## surface reaction CH3C(CH2)(CH3)N_ads → CH3C(CH3)N_ads + CH2_ads on Al3Ta(110), Al termination
rev-vdW-DF2 results
d_TS(C–C) of the breaking bond: 2.29 Å
imaginary frequency of the transition state (magnitude, rigid slab): 193 cm⁻¹
Bader charge on the adsorbate in the transition state (net): -2.49 e
E_ZPE(TS) − E_ZPE(IS): -0.07 eV

## Zn-substituted Al3Ti(110) (Al-terminated, one Al → Zn, site depth 4.0 Å)
BEEF-vdW on rescaled rev-vdW-DF2 geometries results
remark: the same calculation in rev-vdW-DF2 missed its lab check on pure metals
E_sub (Zn replacing Al, solid Zn and Al as references): 0.59 eV